Relaxed structures from a DFT study of these cases:
- an N vacancy with added H near the interface of pseudomorphic Al0.25Ga0.75N on GaN(0001)
- an N vacancy near the interface of pseudomorphic Al0.25Ga0.75N on GaN(0001)

They can include metastable forms and reference structures, such as a clean host or a free molecule. Learned potentials proposed many of the starting structures, and made any amorphous part.

A periodic cell (Al20Ga140HN159, charge +1, net moment 1 μB), relaxed in r2SCAN:
320
Lattice="12.7344 0 0 0 11.0283 0 0 0 25.7721" pbc="T T T"
N 3.179 1.84 0.668
N 6.364 1.842 0.713
N 9.547 1.84 0.669
N 12.73 1.842 0.714
N 1.586 4.596 0.714
N 4.773 4.596 0.713
N 7.954 4.596 0.714
N 11.141 4.596 0.715
N 3.18 7.356 0.713
N 6.364 7.354 0.667
N 9.547 7.356 0.714
N 12.73 7.354 0.669
N 1.589 10.111 0.713
N 4.77 10.111 0.712
N 7.957 10.11 0.715
N 11.137 10.111 0.715
Ga 1.593 0.924 1.337
Ga 4.767 0.924 1.336
Ga 7.961 0.924 1.338
Ga 11.133 0.924 1.339
Ga 3.18 3.672 1.337
Ga 6.364 3.678 1.348
Ga 9.547 3.672 1.338
Ga 12.731 3.678 1.35
Ga 1.583 6.439 1.337
Ga 4.777 6.439 1.335
Ga 7.95 6.438 1.337
Ga 11.144 6.438 1.338
Ga 3.18 9.193 1.347
Ga 6.363 9.187 1.337
Ga 12.731 9.187 1.337
Ga 9.547 9.192 1.35
N 1.591 0.924 3.294
N 4.773 0.924 3.293
N 7.961 0.924 3.295
N 11.139 0.925 3.296
N -0.001 3.68 3.303
N 3.183 3.678 3.294
N 6.368 3.68 3.3
N 9.551 3.678 3.296
N 1.589 6.439 3.295
N 4.777 6.439 3.292
N 7.957 6.438 3.294
N 11.143 6.438 3.295
N 3.182 9.196 3.3
N 6.367 9.193 3.293
N 9.55 9.194 3.303
N 12.732 9.193 3.295
Ga -0.001 1.841 3.929
Ga 3.183 1.841 3.928
Ga 6.367 1.841 3.927
Ga 9.55 1.842 3.934
Ga 1.593 4.6 3.926
Ga 4.776 4.601 3.923
Ga 7.96 4.6 3.928
Ga 11.141 4.6 3.929
Ga 3.185 7.358 3.924
Ga 6.368 7.357 3.929
Ga 9.55 7.356 3.929
Ga 12.732 7.358 3.929
Ga 1.59 10.115 3.928
Ga 4.776 10.114 3.926
Ga 7.958 10.114 3.928
Ga 11.142 10.115 3.93
N 0.001 1.845 5.89
N 3.185 1.841 5.886
N 6.37 1.843 5.885
N 9.553 1.844 5.893
N 1.596 4.603 5.888
N 4.782 4.603 5.881
N 7.965 4.601 5.888
N 11.145 4.601 5.89
N 3.188 7.362 5.881
N 6.372 7.359 5.886
N 9.554 7.357 5.888
N 12.733 7.361 5.887
N 1.592 10.117 5.887
N 4.778 10.116 5.884
N 7.961 10.115 5.887
N 11.144 10.118 5.89
Ga 1.592 0.926 6.519
Ga 4.779 0.924 6.515
Ga 7.96 0.924 6.518
Ga 11.145 0.926 6.522
Ga 0.003 3.683 6.514
Ga 3.193 3.68 6.504
Ga 6.372 3.682 6.514
Ga 9.555 3.683 6.521
Ga 1.596 6.448 6.505
Ga 4.779 6.441 6.512
Ga 7.962 6.439 6.518
Ga 11.144 6.439 6.519
Ga 0.001 9.199 6.518
Ga 3.186 9.2 6.515
Ga 6.369 9.197 6.516
Ga 9.552 9.196 6.52
N 1.59 0.93 8.484
N 4.779 0.927 8.474
N 7.962 0.924 8.478
N 11.149 0.93 8.488
N 0.012 3.688 8.485
N 3.202 3.679 8.461
N 6.378 3.682 8.475
N 9.562 3.683 8.486
N 4.781 6.443 8.47
N 7.965 6.44 8.477
N 11.147 6.436 8.484
N 1.599 6.457 8.462
N 0.002 9.2 8.479
N 3.185 9.206 8.477
N 6.37 9.198 8.475
N 9.555 9.195 8.482
Ga 0.003 1.85 9.11
Ga 3.189 1.844 9.101
Ga 6.37 1.843 9.107
Ga 9.55 1.843 9.109
Ga 1.623 4.619 9.057
Ga 4.788 4.606 9.098
Ga 7.966 4.604 9.107
Ga 11.151 4.601 9.108
Ga 0.004 7.363 9.102
Ga 3.194 7.368 9.099
Ga 6.373 7.361 9.104
Ga 9.554 7.356 9.111
Ga 1.592 10.119 9.111
Ga 4.782 10.119 9.107
Ga 7.96 10.115 9.109
Ga 11.146 10.116 9.11
N 1.664 4.644 11.014
N 3.182 1.845 11.062
N 6.368 1.841 11.067
N 9.548 1.84 11.069
N 0 1.873 11.106
N 4.796 4.609 11.057
N 7.976 4.601 11.068
N 11.169 4.589 11.102
N 9.561 7.346 11.075
N 0.001 7.36 11.063
N 3.2 7.375 11.059
N 6.376 7.359 11.061
N 1.585 10.128 11.076
N 4.782 10.122 11.066
N 7.959 10.112 11.069
N 11.146 10.12 11.071
Ga 0.091 3.737 11.61
Ga 1.592 0.936 11.708
Ga 4.775 0.927 11.703
Ga 7.954 0.918 11.706
Ga 11.131 0.925 11.705
Ga 3.218 3.681 11.68
Ga 6.378 3.68 11.687
Ga 9.552 3.67 11.703
Ga 4.785 6.446 11.697
Ga 7.96 6.437 11.704
Ga 11.153 6.435 11.708
Ga 1.609 6.471 11.681
Ga 3.188 9.21 11.689
Ga 6.367 9.193 11.704
Ga 9.55 9.191 11.691
Ga 12.732 9.197 11.705
N 3.207 3.638 13.643
N 6.353 3.669 13.637
N 1.573 6.492 13.644
N 3.173 9.214 13.639
N 9.535 9.164 13.641
N 4.721 0.94 13.665
N 7.966 0.925 13.668
N 11.062 0.895 13.667
N 1.574 0.971 13.678
N 9.5 3.621 13.666
N 7.919 6.443 13.668
N 11.181 6.4 13.678
N 4.803 6.458 13.66
N 12.719 9.145 13.669
N 6.354 9.154 13.665
H 12.195 3.354 14.011
Ga 1.659 4.645 14.206
Al 3.167 1.845 14.275
Ga 6.346 1.833 14.286
Al 9.513 1.818 14.283
Ga 4.785 4.607 14.284
Ga 7.916 4.594 14.291
Ga 9.532 7.339 14.292
Al 12.732 7.343 14.276
Ga 3.198 7.38 14.284
Al 6.361 7.356 14.272
Ga 1.577 10.102 14.29
Ga 4.769 10.117 14.287
Ga 7.944 10.098 14.288
Ga 11.114 10.067 14.293
Ga 12.654 1.699 14.365
Ga 10.99 4.6 14.362
N 3.166 1.833 16.163
N 9.534 1.831 16.172
N 6.351 1.87 16.239
N 1.523 4.561 16.165
N 4.788 4.576 16.235
N 7.909 4.571 16.244
N 6.356 7.348 16.164
N 12.719 7.347 16.163
N 3.171 7.384 16.235
N 9.539 7.379 16.242
N 1.609 10.088 16.239
N 4.731 10.088 16.24
N 7.977 10.085 16.241
N 11.096 10.081 16.245
N 12.714 1.851 16.273
N 11.144 4.574 16.269
Ga 3.163 3.664 16.832
Al 6.346 3.67 16.849
Al 12.716 3.667 16.842
Ga 1.57 6.429 16.833
Al 3.172 9.186 16.846
Ga 1.597 0.91 16.867
Ga 4.756 0.918 16.851
Ga 7.942 0.913 16.855
Ga 11.1 0.903 16.878
Ga 9.514 3.651 16.876
Ga 4.77 6.435 16.85
Ga 7.936 6.432 16.856
Ga 11.136 6.446 16.868
Ga 6.353 9.178 16.852
Al 9.533 9.182 16.852
Ga 12.722 9.178 16.856
N 6.352 3.672 18.735
N 12.723 3.673 18.725
N 3.17 9.186 18.733
N 9.538 9.184 18.738
N 1.613 0.933 18.809
N 4.728 0.936 18.802
N 7.978 0.934 18.806
N 11.093 0.931 18.817
N 3.164 3.637 18.785
N 9.535 3.632 18.816
N 1.546 6.442 18.786
N 4.796 6.449 18.8
N 7.914 6.448 18.806
N 11.164 6.449 18.81
N 6.354 9.149 18.803
N 12.723 9.147 18.804
Al 3.172 1.838 19.41
Ga 6.353 1.841 19.416
Al 9.534 1.831 19.424
Ga 12.722 1.841 19.417
Ga 1.573 4.588 19.414
Ga 4.765 4.589 19.41
Ga 7.935 4.59 19.421
Ga 11.137 4.587 19.417
Al 6.354 7.35 19.413
Al 12.726 7.347 19.412
Ga 3.171 7.354 19.409
Ga 9.537 7.355 19.421
Ga 1.587 10.1 19.419
Ga 4.757 10.103 19.414
Ga 7.951 10.101 19.418
Ga 11.124 10.096 19.422
N 3.174 1.839 21.295
N 9.54 1.835 21.305
N 12.727 7.349 21.296
N 6.357 7.35 21.298
N 6.357 1.874 21.368
N 12.724 1.875 21.367
N 1.549 4.574 21.364
N 4.796 4.574 21.363
N 7.915 4.574 21.371
N 11.166 4.573 21.367
N 3.173 7.387 21.362
N 9.542 7.388 21.371
N 1.615 10.088 21.369
N 4.732 10.089 21.367
N 7.982 10.088 21.369
N 11.101 10.086 21.372
Ga 1.59 0.922 21.976
Ga 4.758 0.921 21.976
Ga 7.954 0.92 21.98
Ga 11.127 0.92 21.979
Ga 3.174 3.667 21.977
Al 6.356 3.674 21.977
Ga 9.541 3.667 21.979
Al 12.725 3.674 21.978
Ga 1.577 6.435 21.977
Ga 4.772 6.435 21.974
Ga 7.942 6.436 21.979
Ga 11.141 6.435 21.977
Al 3.175 9.188 21.975
Ga 6.357 9.181 21.977
Al 9.541 9.188 21.98
Ga 12.726 9.179 21.978
N 1.62 0.94 23.929
N 4.733 0.939 23.929
N 7.987 0.939 23.932
N 11.101 0.939 23.931
N 3.176 3.636 23.929
N 9.544 3.636 23.931
N 6.359 3.676 23.866
N 12.728 3.676 23.867
N 1.55 6.453 23.929
N 4.803 6.453 23.927
N 7.917 6.453 23.931
N 11.171 6.453 23.93
N 12.728 9.149 23.93
N 3.177 9.19 23.865
N 6.36 9.15 23.93
N 9.544 9.19 23.869
Al 3.177 1.838 24.542
Ga 6.36 1.843 24.534
Al 9.544 1.838 24.544
Ga 12.728 1.843 24.535
Ga 1.581 4.593 24.535
Ga 4.772 4.593 24.534
Ga 7.948 4.593 24.535
Ga 11.14 4.593 24.535
Ga 3.177 7.357 24.534
Al 6.361 7.353 24.542
Ga 9.545 7.357 24.535
Al 12.728 7.352 24.544
Ga 1.59 10.107 24.533
Ga 4.765 10.107 24.533
Ga 7.956 10.107 24.536
Ga 11.132 10.107 24.536

A periodic cell (Al20Ga140HN159, charge +1, net moment 1 μB), relaxed in r2SCAN:
320
Lattice="12.7344 0 0 0 11.0283 0 0 0 25.7721" pbc="T T T"
N 3.179 1.838 0.669
N 6.363 1.84 0.713
N 9.546 1.838 0.669
N 12.73 1.84 0.715
N 1.586 4.594 0.715
N 4.773 4.594 0.714
N 7.953 4.594 0.714
N 11.14 4.594 0.714
N 3.179 7.353 0.714
N 6.363 7.352 0.669
N 9.546 7.353 0.714
N 12.73 7.351 0.668
N 1.589 10.108 0.714
N 4.77 10.108 0.713
N 7.956 10.108 0.713
N 11.136 10.108 0.714
Ga 1.593 0.922 1.337
Ga 4.766 0.921 1.337
Ga 7.959 0.921 1.337
Ga 11.133 0.922 1.337
Ga 3.179 3.67 1.337
Ga 6.363 3.676 1.349
Ga 9.546 3.67 1.337
Ga 12.73 3.676 1.35
Ga 1.582 6.436 1.337
Ga 4.776 6.435 1.338
Ga 7.949 6.435 1.338
Ga 11.143 6.436 1.337
Ga 3.18 9.189 1.348
Ga 6.363 9.184 1.337
Ga 9.545 9.189 1.348
Ga 12.73 9.183 1.336
N 1.59 0.916 3.294
N 4.77 0.916 3.293
N 7.955 0.916 3.293
N 11.136 0.916 3.294
N 3.179 3.671 3.294
N 6.363 3.672 3.302
N 9.546 3.671 3.294
N 12.73 3.672 3.303
N 1.586 6.43 3.295
N 4.773 6.43 3.295
N 7.952 6.43 3.295
N 11.14 6.43 3.295
N 3.181 9.185 3.3
N 6.363 9.184 3.294
N 9.545 9.185 3.3
N 12.73 9.182 3.292
Ga 3.181 1.835 3.928
Ga 6.363 1.834 3.928
Ga 9.544 1.835 3.928
Ga 12.73 1.832 3.926
Ga 1.589 4.591 3.927
Ga 4.771 4.592 3.928
Ga 7.955 4.592 3.928
Ga 11.137 4.591 3.927
Ga 3.18 7.346 3.928
Ga 6.363 7.348 3.932
Ga 9.546 7.346 3.927
Ga 12.73 7.347 3.93
Ga 1.587 10.103 3.923
Ga 4.772 10.106 3.927
Ga 7.953 10.106 3.927
Ga 11.138 10.103 3.923
N 3.183 1.833 5.884
N 6.363 1.832 5.887
N 9.543 1.833 5.884
N 12.73 1.828 5.887
N 1.588 4.587 5.889
N 4.771 4.588 5.888
N 7.954 4.588 5.888
N 11.138 4.587 5.889
N 3.18 7.343 5.887
N 6.363 7.345 5.889
N 9.546 7.343 5.887
N 12.73 7.343 5.889
N 1.589 10.097 5.88
N 4.772 10.103 5.885
N 7.954 10.103 5.885
N 11.137 10.097 5.88
Ga 1.595 0.906 6.502
Ga 4.773 0.912 6.517
Ga 7.952 0.912 6.517
Ga 11.131 0.906 6.502
Ga 3.181 3.669 6.516
Ga 6.363 3.669 6.52
Ga 9.544 3.669 6.516
Ga 12.73 3.667 6.511
Ga 1.589 6.426 6.516
Ga 4.772 6.425 6.519
Ga 7.953 6.425 6.519
Ga 11.137 6.426 6.516
Ga 3.182 9.181 6.514
Ga 6.363 9.184 6.518
Ga 9.544 9.181 6.514
Ga 12.73 9.182 6.511
N 1.601 0.898 8.459
N 4.772 0.911 8.476
N 7.953 0.911 8.476
N 11.124 0.898 8.459
N 3.179 3.668 8.48
N 6.362 3.669 8.484
N 9.546 3.668 8.48
N 12.73 3.658 8.484
N 1.588 6.421 8.48
N 4.772 6.422 8.479
N 7.953 6.422 8.479
N 11.138 6.421 8.48
N 3.184 9.177 8.475
N 6.363 9.182 8.476
N 9.542 9.177 8.475
N 12.73 9.178 8.47
Ga 12.73 1.792 9.049
Ga 3.182 1.828 9.102
Ga 6.363 1.829 9.11
Ga 9.543 1.828 9.102
Ga 1.592 4.586 9.095
Ga 4.771 4.587 9.114
Ga 7.954 4.587 9.114
Ga 11.133 4.586 9.095
Ga 3.184 7.341 9.107
Ga 6.363 7.345 9.108
Ga 9.542 7.341 9.107
Ga 12.73 7.344 9.103
Ga 1.591 10.091 9.098
Ga 4.774 10.102 9.107
Ga 7.952 10.102 9.107
Ga 11.135 10.091 9.098
N 12.73 1.756 11.001
N 3.178 1.835 11.063
N 6.363 1.831 11.069
N 9.548 1.835 11.063
N 1.573 4.577 11.089
N 4.761 4.587 11.079
N 7.964 4.587 11.079
N 11.152 4.578 11.087
N 3.178 7.334 11.068
N 6.363 7.346 11.066
N 9.547 7.333 11.067
N 12.73 7.343 11.061
N 1.59 10.087 11.059
N 4.773 10.106 11.067
N 7.952 10.106 11.067
N 11.136 10.086 11.059
Ga 12.729 3.587 11.527
Ga 1.602 0.89 11.678
Ga 4.771 0.916 11.704
Ga 7.954 0.915 11.704
Ga 11.123 0.889 11.678
Ga 3.174 3.666 11.715
Ga 6.362 3.67 11.695
Ga 9.551 3.666 11.714
Ga 1.582 6.433 11.702
Ga 4.774 6.428 11.707
Ga 7.951 6.428 11.707
Ga 11.144 6.433 11.701
Ga 3.186 9.178 11.688
Ga 6.363 9.185 11.705
Ga 9.54 9.177 11.688
Ga 12.73 9.18 11.698
H 12.719 3.132 13.238
N 1.634 0.918 13.646
N 11.089 0.915 13.646
N 6.363 3.685 13.646
N 3.191 9.2 13.637
N 9.534 9.198 13.637
N 4.735 0.957 13.666
N 7.99 0.956 13.666
N 3.116 3.663 13.682
N 9.61 3.663 13.682
N 1.564 6.501 13.661
N 4.803 6.454 13.669
N 7.923 6.453 13.669
N 11.163 6.499 13.661
N 6.363 9.164 13.667
N 12.73 9.167 13.663
Ga 12.729 1.693 14.261
Ga 6.363 1.847 14.289
Al 9.553 1.849 14.277
Al 3.173 1.85 14.277
Ga 4.766 4.605 14.291
Ga 7.959 4.604 14.291
Ga 3.203 7.377 14.292
Al 6.363 7.361 14.275
Ga 9.522 7.376 14.292
Al 12.731 7.377 14.28
Ga 1.6 10.089 14.285
Ga 4.776 10.126 14.285
Ga 7.949 10.126 14.285
Ga 11.124 10.088 14.285
Ga 1.594 4.706 14.363
Ga 11.129 4.706 14.362
N 3.18 1.852 16.165
N 6.363 1.885 16.241
N 9.546 1.851 16.165
N 12.73 1.907 16.183
N 4.802 4.587 16.241
N 7.924 4.587 16.241
N 3.181 7.404 16.244
N 6.363 7.361 16.166
N 9.545 7.403 16.244
N 12.73 7.369 16.171
N 1.618 10.106 16.237
N 4.741 10.104 16.239
N 7.985 10.104 16.239
N 11.107 10.106 16.237
N 1.57 4.604 16.285
N 11.157 4.603 16.283
Ga 1.601 0.938 16.845
Ga 11.125 0.937 16.845
Al 6.363 3.685 16.847
Al 12.73 3.7 16.843
Al 3.184 9.207 16.85
Al 9.542 9.206 16.85
Ga 4.768 0.931 16.852
Ga 7.958 0.931 16.852
Ga 3.194 3.674 16.867
Ga 9.531 3.673 16.867
Ga 4.779 6.448 16.856
Ga 7.947 6.448 16.856
Ga 1.583 6.475 16.878
Ga 11.143 6.475 16.877
Ga 6.363 9.193 16.851
Ga 12.73 9.202 16.856
N 6.363 3.686 18.734
N 12.73 3.682 18.728
N 3.179 9.202 18.736
N 9.546 9.202 18.735
N 4.737 0.948 18.803
N 7.988 0.948 18.803
N 1.616 0.952 18.793
N 11.11 0.951 18.793
N 3.181 3.646 18.812
N 9.544 3.646 18.811
N 1.554 6.467 18.818
N 4.804 6.462 18.806
N 7.922 6.461 18.806
N 11.172 6.467 18.818
N 6.363 9.161 18.803
N 12.73 9.164 18.805
Al 3.179 1.846 19.414
Al 9.546 1.846 19.414
Ga 6.363 1.855 19.415
Ga 12.73 1.856 19.418
Ga 1.581 4.6 19.416
Ga 4.78 4.602 19.42
Ga 7.946 4.602 19.42
Ga 11.144 4.6 19.416
Ga 3.183 7.372 19.422
Al 6.363 7.362 19.414
Ga 9.542 7.372 19.422
Al 12.73 7.367 19.425
Ga 1.593 10.118 19.415
Ga 4.767 10.116 19.416
Ga 7.959 10.116 19.416
Ga 11.132 10.117 19.415
N 3.178 1.843 21.298
N 9.548 1.843 21.298
N 6.363 7.359 21.299
N 12.73 7.361 21.306
N 6.363 1.883 21.368
N 12.73 1.883 21.368
N 1.554 4.582 21.368
N 4.804 4.583 21.371
N 7.921 4.582 21.371
N 11.172 4.583 21.368
N 3.18 7.398 21.372
N 9.546 7.398 21.372
N 1.62 10.099 21.367
N 4.738 10.097 21.368
N 7.987 10.097 21.368
N 11.105 10.099 21.367
Ga 1.594 0.929 21.979
Ga 4.764 0.929 21.977
Ga 7.961 0.929 21.977
Ga 11.131 0.929 21.979
Ga 3.179 3.674 21.977
Al 6.363 3.682 21.979
Ga 9.547 3.674 21.977
Al 12.73 3.683 21.979
Ga 1.581 6.443 21.979
Ga 4.779 6.444 21.979
Ga 7.947 6.443 21.979
Ga 11.144 6.444 21.979
Al 3.179 9.198 21.978
Ga 6.363 9.189 21.977
Al 9.546 9.198 21.978
Ga 12.73 9.192 21.979
N 1.622 0.943 23.931
N 4.736 0.942 23.93
N 7.99 0.943 23.93
N 11.104 0.943 23.931
N 3.179 3.639 23.93
N 9.546 3.639 23.93
N 6.363 3.679 23.868
N 12.73 3.679 23.868
N 1.553 6.456 23.931
N 4.806 6.457 23.932
N 7.92 6.456 23.931
N 11.173 6.456 23.931
N 3.179 9.194 23.867
N 6.363 9.153 23.93
N 9.547 9.194 23.867
N 12.73 9.154 23.931
Al 3.179 1.841 24.543
Ga 6.363 1.845 24.534
Al 9.546 1.841 24.543
Ga 12.73 1.846 24.536
Ga 1.584 4.596 24.535
Ga 4.775 4.596 24.535
Ga 7.951 4.596 24.535
Ga 11.142 4.596 24.535
Ga 3.179 7.36 24.535
Al 6.363 7.355 24.544
Ga 9.546 7.36 24.535
Al 12.73 7.355 24.543
Ga 1.591 10.11 24.536
Ga 4.767 10.11 24.534
Ga 7.958 10.11 24.534
Ga 11.134 10.11 24.536

A periodic cell (Al20Ga140HN159), relaxed in r2SCAN:
320
Lattice="12.7344 0 0 0 11.0283 0 0 0 25.7721" pbc="T T T"
N 3.178 1.841 0.663
N 6.362 1.843 0.71
N 9.546 1.841 0.666
N 12.729 1.843 0.709
N 1.585 4.597 0.709
N 4.772 4.597 0.708
N 7.953 4.597 0.71
N 11.139 4.597 0.71
N 3.178 7.358 0.708
N 6.362 7.355 0.664
N 9.546 7.357 0.711
N 12.729 7.356 0.665
N 1.588 10.112 0.708
N 4.768 10.112 0.708
N 7.956 10.111 0.712
N 11.136 10.112 0.712
Ga 1.591 0.925 1.334
Ga 4.765 0.926 1.334
Ga 7.96 0.926 1.338
Ga 11.132 0.926 1.338
Ga 3.179 3.673 1.334
Ga 6.363 3.68 1.347
Ga 9.546 3.673 1.337
Ga 12.729 3.679 1.347
Ga 1.581 6.44 1.335
Ga 4.776 6.44 1.333
Ga 7.949 6.439 1.336
Ga 11.143 6.439 1.336
Ga 3.178 9.195 1.345
Ga 6.362 9.188 1.336
Ga 12.729 9.188 1.336
Ga 9.546 9.193 1.35
N 1.592 0.927 3.289
N 4.774 0.927 3.289
N 7.963 0.927 3.294
N 11.14 0.928 3.293
N 0 3.683 3.298
N 3.185 3.68 3.289
N 6.371 3.683 3.298
N 9.553 3.68 3.292
N 1.589 6.443 3.29
N 4.779 6.442 3.287
N 7.959 6.44 3.292
N 11.144 6.44 3.291
N -0.001 9.197 3.292
N 3.183 9.2 3.296
N 6.368 9.195 3.291
N 9.552 9.197 3.302
Ga 0.001 1.844 3.93
Ga 3.183 1.843 3.93
Ga 6.369 1.844 3.929
Ga 9.553 1.846 3.939
Ga 1.594 4.603 3.926
Ga 4.778 4.603 3.924
Ga 7.964 4.602 3.932
Ga 11.143 4.603 3.93
Ga 3.185 7.361 3.924
Ga 6.37 7.359 3.931
Ga 9.553 7.358 3.933
Ga 12.733 7.361 3.932
Ga 1.591 10.119 3.93
Ga 4.777 10.117 3.928
Ga 7.96 10.117 3.931
Ga 11.144 10.119 3.935
N 0.005 1.85 5.885
N 3.187 1.843 5.882
N 6.374 1.847 5.883
N 9.559 1.85 5.896
N 1.601 4.607 5.88
N 4.787 4.607 5.876
N 7.972 4.604 5.888
N 11.15 4.605 5.885
N 0 7.365 5.884
N 3.192 7.368 5.876
N 6.376 7.363 5.884
N 9.56 7.361 5.889
N 1.594 10.124 5.886
N 4.782 10.12 5.882
N 7.966 10.119 5.887
N 11.147 10.124 5.892
Ga 1.592 0.933 6.53
Ga 4.781 0.929 6.519
Ga 7.966 0.929 6.525
Ga 11.153 0.934 6.536
Ga 0.008 3.687 6.521
Ga 3.197 3.684 6.507
Ga 6.378 3.686 6.518
Ga 9.565 3.689 6.535
Ga 4.782 6.445 6.513
Ga 7.967 6.443 6.523
Ga 11.149 6.438 6.53
Ga 1.599 6.452 6.507
Ga 0.005 9.203 6.524
Ga 3.188 9.206 6.519
Ga 6.373 9.201 6.521
Ga 9.557 9.2 6.526
N 1.589 0.941 8.489
N 4.785 0.932 8.473
N 7.97 0.929 8.48
N 11.162 0.941 8.496
N 0.022 3.696 8.473
N 3.211 3.683 8.452
N 6.387 3.687 8.473
N 9.577 3.691 8.494
N 4.786 6.449 8.466
N 7.971 6.445 8.478
N 11.154 6.433 8.489
N 1.603 6.465 8.453
N 0.007 9.206 8.479
N 3.188 9.215 8.475
N 6.375 9.203 8.475
N 9.561 9.199 8.484
Ga 6.376 1.849 9.112
Ga 9.56 1.85 9.121
Ga 3.191 1.851 9.106
Ga 1.626 4.623 9.071
Ga 4.792 4.61 9.099
Ga 7.978 4.607 9.114
Ga 0.009 7.365 9.108
Ga 3.196 7.373 9.1
Ga 6.378 7.364 9.108
Ga 9.565 7.357 9.12
Ga 1.594 10.13 9.119
Ga 4.785 10.125 9.111
Ga 7.966 10.119 9.115
Ga 11.153 10.126 9.118
Ga 0.011 1.88 9.155
Ga 11.179 4.596 9.152
N 1.689 4.661 10.984
N 3.185 1.848 11.06
N 6.373 1.844 11.069
N 9.554 1.845 11.075
N 0.007 1.91 11.13
N 4.811 4.615 11.05
N 7.985 4.604 11.069
N 11.203 4.582 11.126
N 9.568 7.349 11.079
N 0.004 7.365 11.062
N 3.21 7.389 11.052
N 6.382 7.364 11.061
N 1.587 10.136 11.079
N 4.786 10.128 11.067
N 7.963 10.116 11.072
N 11.15 10.127 11.073
Ga 4.774 0.934 11.706
Ga 7.961 0.925 11.71
Ga 11.151 0.94 11.71
Ga 1.582 0.952 11.715
Ga 3.222 3.694 11.676
Ga 6.385 3.686 11.691
Ga 9.575 3.682 11.709
Ga 4.786 6.449 11.695
Ga 7.965 6.439 11.707
Ga 11.162 6.423 11.715
Ga 1.62 6.472 11.677
Ga 0 9.198 11.708
Ga 3.189 9.217 11.693
Ga 6.369 9.198 11.706
Ga 9.556 9.194 11.694
Ga 0.165 3.784 11.851
N 3.204 3.639 13.633
N 6.337 3.672 13.638
N 1.573 6.492 13.635
N 3.17 9.21 13.642
N 9.525 9.156 13.643
N 4.715 0.938 13.666
N 7.961 0.925 13.672
N 11.047 0.866 13.668
N 1.563 0.968 13.687
N 9.468 3.626 13.666
N 7.909 6.445 13.67
N 11.17 6.394 13.688
N 4.799 6.46 13.656
N 12.714 9.14 13.671
N 6.349 9.155 13.667
Ga 1.495 4.553 14.049
Ga 6.338 1.837 14.281
Al 9.515 1.821 14.28
Al 3.157 1.855 14.265
H 11.904 3.189 14.283
Ga 4.75 4.604 14.274
Ga 7.898 4.593 14.288
Al 0.001 7.33 14.267
Ga 9.528 7.332 14.293
Ga 3.177 7.359 14.274
Al 6.351 7.355 14.269
Ga 1.572 10.1 14.287
Ga 4.76 10.116 14.285
Ga 7.94 10.099 14.286
Ga 11.107 10.055 14.291
Ga 12.634 1.691 14.383
Ga 10.978 4.585 14.377
N 1.488 4.542 16.118
N 3.158 1.827 16.158
N 9.528 1.83 16.175
N 6.342 1.869 16.239
N 4.771 4.573 16.232
N 7.892 4.57 16.246
N 6.346 7.347 16.164
N 12.709 7.343 16.16
N 3.16 7.375 16.231
N 9.524 7.379 16.246
N 1.603 10.078 16.241
N 4.723 10.085 16.242
N 7.969 10.084 16.243
N 11.086 10.071 16.249
N 12.713 1.823 16.303
N 11.118 4.587 16.297
Ga 4.745 0.918 16.843
Ga 7.935 0.914 16.848
Ga 3.125 3.671 16.794
Al 6.328 3.67 16.841
Al 12.7 3.66 16.826
Ga 1.557 6.395 16.794
Ga 4.757 6.429 16.839
Al 3.163 9.174 16.838
Ga 6.344 9.177 16.847
Al 9.523 9.179 16.85
Ga 12.717 9.169 16.848
Ga 1.595 0.899 16.867
Ga 11.093 0.893 16.878
Ga 9.499 3.653 16.876
Ga 7.925 6.429 16.852
Ga 11.125 6.449 16.868
N 6.34 3.669 18.732
N 12.711 3.668 18.721
N 3.163 9.18 18.73
N 9.528 9.182 18.739
N 1.609 0.926 18.815
N 4.72 0.933 18.8
N 7.968 0.931 18.805
N 11.081 0.925 18.823
N 3.15 3.635 18.768
N 9.521 3.628 18.821
N 1.536 6.434 18.769
N 4.788 6.446 18.796
N 7.904 6.445 18.807
N 11.154 6.451 18.816
N 6.346 9.146 18.803
N 12.716 9.143 18.804
Al 3.164 1.839 19.399
Ga 6.343 1.839 19.408
Al 9.524 1.828 19.422
Ga 12.715 1.837 19.406
Ga 1.562 4.583 19.398
Ga 4.748 4.584 19.394
Ga 7.923 4.587 19.416
Ga 11.127 4.585 19.407
Ga 3.158 7.345 19.393
Al 6.344 7.346 19.407
Al 12.722 7.341 19.401
Ga 9.527 7.353 19.418
Ga 1.58 10.095 19.413
Ga 4.747 10.1 19.405
Ga 7.942 10.1 19.412
Ga 11.117 10.091 19.418
N 3.168 1.839 21.289
N 9.532 1.833 21.305
N 6.349 7.349 21.295
N 12.723 7.346 21.291
N 6.35 1.872 21.365
N 12.718 1.872 21.363
N 1.541 4.572 21.358
N 4.788 4.571 21.355
N 7.906 4.573 21.37
N 11.159 4.571 21.364
N 3.165 7.384 21.355
N 9.533 7.386 21.372
N 1.609 10.085 21.367
N 4.725 10.087 21.363
N 7.975 10.086 21.368
N 11.094 10.083 21.372
Ga 1.584 0.921 21.966
Ga 4.751 0.92 21.968
Ga 7.946 0.918 21.976
Ga 11.121 0.918 21.973
Ga 3.166 3.667 21.968
Al 6.347 3.673 21.97
Ga 9.533 3.666 21.972
Al 12.718 3.672 21.969
Ga 1.571 6.431 21.968
Ga 4.763 6.432 21.964
Ga 7.934 6.434 21.974
Ga 11.136 6.433 21.969
Al 3.168 9.184 21.968
Ga 6.35 9.179 21.971
Al 9.534 9.186 21.976
Ga 12.721 9.176 21.972
N 1.616 0.939 23.923
N 4.729 0.939 23.924
N 7.982 0.939 23.93
N 11.097 0.938 23.928
N 3.171 3.636 23.924
N 9.539 3.636 23.928
N 6.354 3.676 23.862
N 12.723 3.676 23.861
N 1.546 6.452 23.924
N 4.799 6.452 23.922
N 7.913 6.453 23.928
N 11.167 6.453 23.925
N 6.356 9.15 23.926
N 12.723 9.149 23.927
N 3.173 9.188 23.86
N 9.539 9.19 23.867
Al 3.173 1.838 24.537
Ga 6.355 1.843 24.53
Al 9.54 1.838 24.54
Ga 12.724 1.842 24.529
Ga 1.577 4.593 24.529
Ga 4.768 4.593 24.529
Ga 7.943 4.592 24.53
Ga 11.136 4.593 24.53
Ga 3.173 7.356 24.528
Al 6.356 7.352 24.538
Ga 9.541 7.356 24.531
Al 12.725 7.352 24.539
Ga 1.586 10.107 24.527
Ga 4.76 10.107 24.528
Ga 7.952 10.107 24.533
Ga 11.129 10.107 24.532
